Computed values

GaIn3La4 (R-3m, #166) | r2SCAN+SOC | enthalpy of formation -0.64 eV/atom
Zn2BiS (R-3m) | DFT-PBEsol | enthalpy of formation -0.19 eV/atom
LaBa3 (Pmm2, #25) | PET-OMAD-S (machine-learned potential) | enthalpy of formation 0.22 eV/atom
Ga2Ag3Ca (Cmmm, #65) | r2SCAN-L | enthalpy of formation -0.22 eV/atom
Mn3MgSeSTe2 (Pm, #6) | DFT-r2SCAN (remark: not the ground state) | enthalpy of formation -0.88 eV/atom
Ta2ZrC (Cmmm, #65) | RPA@r2SCAN | enthalpy of formation -0.48 eV/atom
TlKO2 (R3m, #160) | r2SCAN+rVV10 (remark: doubtful: it includes the strain energy of another functional's geometry) | enthalpy of formation -1.24 eV/atom
AlTiC2 (P4/mmm, #123) | DFT-r2SCAN | enthalpy of formation -0.21 eV/atom
Au4Pd6YCa (Immm, #71) | optB86b-vdW (remark: doubtful: it includes the strain energy of another functional's geometry) | enthalpy of formation -0.48 eV/atom
SrBa (P-6m2, #187) | DFT-HSE06 | enthalpy of formation 0.03 eV/atom
ZnPb2I6 (P-31m, #162) | rVV10 | enthalpy of formation -0.91 eV/atom
Ni2PtPdGeSi (P4mm, #99) | DFT-r2SCAN | enthalpy of formation -0.54 eV/atom
Cu2PtMg3 (P4/mmm, #123) | r2SCAN+SOC | enthalpy of formation -0.33 eV/atom
CaBaAsF (P4/nmm, #129) | DFT-HSE06 | enthalpy of formation -2.27 eV/atom
Mg3PCl3 (Pm, #6) | SCAN | enthalpy of formation -1.56 eV/atom
Au2Nb (Cmcm, #63) | DFT-HSE06 (remark: doubtful: it includes the strain energy of another functional's geometry) | enthalpy of formation -0.09 eV/atom
OsK2O2Br2Cl2 (Fmmm, #69) | MACE-MPA-0+D3(BJ) (machine-learned potential) | enthalpy of formation -1.42 eV/atom
Li2KSb (Pmmn, #59) | DFT-PBEsol | enthalpy of formation -0.57 eV/atom
ZrSc2Zn (P4/mmm, #123) | WC | enthalpy of formation -0.20 eV/atom
Mo2SnS5Se (Cm, #8) | rVV10 | enthalpy of formation -0.63 eV/atom
Al2NbHf3C2 (P3m1, #156) | DFT-r2SCAN | enthalpy of formation -0.75 eV/atom
Ag5Sc (P-62m, #189) | SOGGA11 | enthalpy of formation -0.12 eV/atom
NaBaHgBi (F-43m) | PET-MAD-S 1.6 (machine-learned potential) | enthalpy of formation -0.73 eV/atom
Ag7Ni (Fm-3m, #225) | DFT-PBEsol | enthalpy of formation 0.10 eV/atom